{"formula": "Al4PN3", "sg": "Pm-3m, cubic", "xc": "DFT (PBEsol)", "remark": "doubtful: the cell and its end members may not have kept one structure", "mixing enthalpy with respect to Fm-3m AlN and Fm-3m AlP [meV/atom]": 554.0}